According to PBE, 3C-SiC (F-43m) has a formation energy from the elements of -0.3 eV atom⁻¹. Experimentally, it has a formation enthalpy of -65.3 kJ/mol (cubic, beta, 298.15 K).
According to AM05, AuSbAsI (R3m) has a formation energy from the elements of 0.1 eV atom⁻¹.
According to RPBE, WMoO5 (I4mm) (remark: doubtful: it includes the strain energy of another functional's geometry) has a formation energy from the elements of -1.7 eV atom⁻¹.
According to PBE, HfRuN$_2$ (P-6m2) has a formation energy from the elements of -0.2 eV atom⁻¹.